Task: estimate the DD-PBE0 result for interstitial O in amorphous InGaZnO4 of low density (4.75 g/cm³) (at a site where it rests at charge 0 as a peroxide ion, with O bonded to Ga at 1.90 Å, Ga at 1.95 Å, and O bonded to Zn at 2.07 Å, In at 2.33 Å) (remark: a learned potential made the glass; not checked against measurements, and a related check on crystals missed; one site in one model).
Answer: E_CBM - E(2-/0) 1.70 eV and E(2-/0) - E_VBM 2.57 eV